Compound, Symmetry, Theory, Result
LiTlAgInSe4, I-4, r2SCAN+rVV10, formation energy -0.6 eV/atom
BaLa2Pt2Ga3, R-3m, r2SCAN+rVV10, formation energy -0.9 eV/atom
B₄ScW₂ (110) surface, Immm, r²SCAN, work function 4.2 eV
O₆PSbSr₂, P2₁, r²SCAN, theoretical band gap 3.3 eV
AlW₈, I4/mmm, r²SCAN, formation energy 0.0 eV/atom
O₄Se₆Si₅, P4₂/m, HSE06, theoretical band gap 3.9 eV
BeCCa, P4/nmm, HSEsol, theoretical band gap 0.0 eV
V4MoC4, P21/c, r²SCAN, volume 10 Å³/atom
Ba₃C₆Sr (010) surface, Cm, r2SCAN+rVV10, surface energy 0.9 J/m2
CoGeO₄, I4₁md, r²SCAN, theoretical band gap 0.0 eV
Cu₁₅Ge₈InS₃₂Zn₈, P4̄, r2SCANh, theoretical band gap with spin-orbit coupling 0.94 eV; density 4.37 g/cm³; energy above competing phases 41 meV/atom
As₄CsLaRu₄, P4/mmm, GGA-PBEsol, bulk modulus 67 GPa